Computed values

- hexagonal HfV6Ge6(10-11) surface (space group P6/mmm, no. 191), 7.8-Å-thick slab: DFT-HSE06 calculated band gap 0.00 eV
- orthorhombic Ca2SiS4 (space group Fddd, no. 70): HSE03 calculated band gap 3.51 eV
- FrRb4H5 (space group Immm), (100) surface, 6.4 Å film: HISS calculated band gap 2.92 eV
- triclinic ordered AlTeBr0.25Cl0.25I0.5 (space group P1, no. 1): evGW0@r2SCAN calculated band gap 3.70 eV
- tetragonal SrPdZnGa2(100) surface (space group I-4m2, no. 119), 6.6-Å-thick slab: DFT-r2SCAN calculated band gap 0.00 eV
- trigonal Au3In3BiSb2 (space group P3m1, no. 156): DFT-HSE06 calculated band gap 0.00 eV
- Cd3Hg2Se2Te3 (space group Cm), (010) surface, 6.7 Å film: HSEsol calculated band gap 1.80 eV
- tetragonal BaRh2Ge2(101) surface (space group I4/mmm, no. 139), 7.9-Å-thick slab: BEEF-vdW calculated band gap 0.00 eV
- orthorhombic Ca2MgTe2S (space group Immm, no. 71): TASK calculated band gap 3.19 eV
- rhombohedral Sc4PtNi3(11-20) surface (space group R-3m, no. 166), 8.9-Å-thick slab: DFT-HSE06 calculated band gap 0.00 eV
- Cs2MgCrH6 (space group P-3m1): DFT-PBEsol calculated band gap 0.20 eV
- tetragonal Ti6C2O (space group P4_2/mnm, no. 136): HSEsol calculated band gap 0.00 eV